First-principles data

With DFT (r2SCAN), we obtain for Ag2Zn3Ga8 (Cmmm) a Fermi-level density of states of 0.34 per eV per atom.